Calculated properties

Within AM05, Mn2CoGa [F-43m] (+2.4% biaxial strain in the (001) plane) is found to have a density of states within about 0.2 eV of the Fermi level of 1.204 states/eV per atom, a mean Fermi velocity of 1.771 10⁵ m/s, a spin polarisation near the Fermi level of -35.13 % and a largest spin moment on one atom of 2.916 μB.